Ca2MoCrO6 (P4/mmm); r2SCAN; largest atomic spin magnetic moment 2.690 Bohr magnetons